Calculations on Hf3Zr3C2N2 [Pm] (1 + 1 superlattice) with LDA yield a N(E) within ~0.4 eV of EF of 0.506 states/eV per atom.

Calculations on HfVRe intermetallic [Imma] with LDA yield a N(E) within ~0.4 eV of EF of 0.604 states/eV per atom.

With PBE, we obtain for a sheet of VTeSe a largest on-site spin moment of 0.862 μB.

Calculations on ThAg2 [P6/mmm] with PBEsol yield a C33 of 124.0 GPa, a C44 of 35.07 GPa, a ν (Hill average) of 0.317, a polycrystalline P-wave velocity of 3.677 km s⁻¹, an isotropic aggregate VS of 1.903 km s⁻¹ and a Debye temperature from elastic constants of 226.4 K.

With PBE, we obtain for ordered AlAs₀.₅P₀.₅ [P3m1] (superlattice with 3/3 periodicity) an average electron effective mass of 0.40 m_0.

Calculations on Ni3S2 [R32] with PBE yield a N(E) within ~0.4 eV of EF of 0.461 states/eV per atom.

With PET-OMat-S (machine-learned potential), we obtain for B₂NP [R3m] an E_f of -0.3 eV per atom.

Calculations on sodium silver selenide (NaAgSe) [P4/nmm] with HSE06 yield a computed VBM–CBM gap of 1.0 eV.

Calculations on niobium molybdenum selenide (NbMoSe₄) [Cm] with r²SCAN+D3(BJ) yield a theoretical density of 6.657 g/cc, a ⟨dNN⟩ of 2.545 Å, a length of lattice vector a of 12.81 Å, a b-axis lattice constant of 3.388 Å, a unit-cell edge length c of 5.873 Å and a conventional unit cell angle β of 98.87 degrees.

With PBE, we obtain for Fe₂Co₂PdPtNi₂ [R3m] (superlattice with 1/1 periodicity) a theoretical density of 10.68 g/cc, a ⟨dNN⟩ of 2.525 Å, a length of lattice vector a of 2.640 Å, a unit-cell edge length c of 50.12 Å, an average distance from Pt to its 12 nearest neighbors of 2.661 Å and an average distance from Pd to its 12 nearest neighbors of 2.654 Å.

Calculations on a sheet of InGaSSe (two layers, parallel, Se over S) with r²SCAN+D3(BJ) (remark: doubtful) yield an ionisation energy of 6.5 eV.

With PBE, we obtain for copper cobalt nickel germanide (CuCoNiGe₂) [Pm] (superlattice with 4/4 periodicity) (remark: doubtful: the result may have an error that comes from the set-up or the analysis) an average distance from Co to its 10 nearest neighbors of 2.491 Å and an average distance from Ni to its 10 nearest neighbors of 2.506 Å.

Calculations on tin monocarbide [P6₃mc] with PBE yield a mean atomic volume of 16 Å3/atom.

With PBEsol, we obtain for ordered Cs₀.₂₅K₀.₂₅Na₀.₅Au [Pmmm] (superlattice with 3/3 periodicity) a N(E) within ~0.4 eV of EF of 0.150 states/eV per atom.

Calculations on ordered CoNiSi₀.₅Ge₁.₅ [Pm] (superlattice with 1/1 periodicity) with PET-OMat-S (machine-learned potential) yield a compression modulus of 153 GPa.

Calculations on a nanosheet of WSeTe (bilayer, one layer rotated by 180°, Te directly above Se) with PBE+D3(BJ) (remark: doubtful) yield an ionisation energy of 5.3 eV.